DFT results

r²SCAN run on monoclinic Co3Ni7 (C2/m, No. 12) finished: crystal density = 9.21 g cm⁻³, ΔE vs. competing phases = 18 meV per atom, cohesive energy = 4.67 eV per atom, D(E_F) = 0.89 per eV per atom
vdW-DF-cx run on rhombohedral Bi3InSe6 (R3m, No. 160) finished: E_f = -0.41 eV per atom